First-principles data

According to PBEsol, Ga substituting for Hg in LaHg in P4/mmm (under +3% of biaxial strain in the (001) plane, 1 in 16) has a density of electronic states g(E) within roughly 0.4 eV on either side of the Fermi level of 1.115 states/eV per atom.